Simulation summary

| Compound | System | Theory | Transition-state interatomic distance of the Ta–C bond made in the reaction [Å] | Transition-state interatomic distance of the Al–Cl bond made in the reaction [Å] | TS bond length of the C–Al bond that is cleaved [Å] | TS bond length of the Ta–Cl bond that is cleaved [Å] | νi(TS), lower bound [cm^-1] |
|---|---|---|---|---|---|---|---|
| α-cristobalite SiO2(101) with 4.9 single silanols per nm² | reaction O-TaCl4* + AlMe3 → O-TaMeCl3* + AlMe2Cl (ligand swap with a co-reactant; following O-H* + TaCl5 → O-TaCl4* + HCl; the grafted Ta is bonded to one O and one OH of the surface), 1.63 nm² cell | r2SCAN+rVV10 | 2.25 | 2.20 | 2.49 | 2.66 | 63 |